crystal, case, method, remark, result
H-terminated AlN(0001) apart from the reaction site, "reaction In(CH3)3(g) + NH2* → NH(In(CH3)2)* + CH4(g) (exchange with a surface group; the two bonds swap partners) at a surface Al atom, H on three top atoms in four, a neighbouring Al bears H, 1.00 nm² cell", transition-state theory on rev-vdW-DF2//r²SCAN+rVV10, not checked against measurements; a lower path may exist; other bonds change too; the surface rearranged as it relaxed, log10 of the rate in s⁻¹ per unoccupied site for gas-phase reactant at 1 Torr crossing the barrier at 1100 °C -0.6; log10 of the rate in s⁻¹ per unoccupied site for gas-phase reactant at 1 Torr crossing the barrier at 1350 °C -0.3; log10 of the rate in s⁻¹ per unoccupied site for gas-phase reactant at 1 Torr crossing the barrier at 1600 °C -0.1
α-cristobalite SiO2(101) with 4.9 single silanols per nm², "reaction O-Sn(iPr)(NMe2)2* + H2O → O-Sn(iPr)(NMe2)(OH)* + HNMe2 (co-reactant's ligand exchange; following O-H* + Sn(iPr)(NMe2)3 → O-Sn(iPr)(NMe2)2* + HNMe2; the grafted Sn is bonded to one O of the surface), 1.63 nm² cell", transition-state theory on HSE06-D3(BJ)//r²SCAN+rVV10 with a ωB97M-V cluster correction, r2SCAN+rVV10 missed its lab check on barriers; the products lie above the transition state, log10 of the gas-surface reaction rate per available site (s⁻¹) at a reactant partial pressure of 1 Torr and 400 °C 4.6; log10(kf/s⁻¹) at 100 °C starting from the adsorbed pre-reaction complex 10.1; log10(kf/s⁻¹) at 200 °C starting from the adsorbed pre-reaction complex 10.5; log10(kf/s⁻¹) at 300 °C starting from the adsorbed pre-reaction complex 10.8; log10(kf/s⁻¹) at 400 °C starting from the adsorbed pre-reaction complex 11.0
"Ge(111) with a full layer of H, one on each top Ge atom", "etch step (*Ge)3Ge(OCH3) + HF(g) → (*Ge)2GeF(OCH3) + *GeH (HF breaking the Ge-Ge back bond), 1.25 nm² cell", transition-state theory on RPBE//r²SCAN+rVV10, r2SCAN+rVV10 missed its lab check on barriers, "base-10 logarithm of the forward rate per unoccupied site in s⁻¹, from the gas at 1 Torr, 25 °C -28.5; base-10 logarithm of the forward rate per unoccupied site in s⁻¹, from the gas at 1 Torr, 250 °C -14.9; base-10 logarithm of the forward rate per unoccupied site in s⁻¹, from the gas at 1 Torr, 600 °C -7.6; log10 of the rate coefficient in s⁻¹ for crossing the activation barrier from the adsorbed state, 25 °C -23.3; log10 of the rate coefficient in s⁻¹ for crossing the activation barrier from the adsorbed state, 250 °C -7.9"
dimerized Si0.5Ge0.5(100)-(2×1) with all dimer atoms singly capped by hydrogen, "etch step (*Ge)(*Si)(*SiH)Ge(OH) + H2O(g) → (*Si)(*SiH)Ge(OH)2 + *GeH (H2O breaking the Ge-Ge back bond), at the Ge that starts bonded to O at 1.81, Si at 2.40, Si at 2.47 and Ge at 2.45 Å, whose 2.45 Å bond breaks, 1.22 nm² cell", transition-state theory on RPBE//r²SCAN+rVV10, r2SCAN+rVV10 missed its lab check on barriers; one random arrangement of the alloy, log10 of the forward rate per vacant site (s⁻¹) from the gas at a reactant partial pressure of 1 Torr and 25 °C -26.8; log10 of the forward rate per vacant site (s⁻¹) from the gas at a reactant partial pressure of 1 Torr and 250 °C -14.6; log10 of the forward rate per vacant site (s⁻¹) from the gas at a reactant partial pressure of 1 Torr and 600 °C -8.0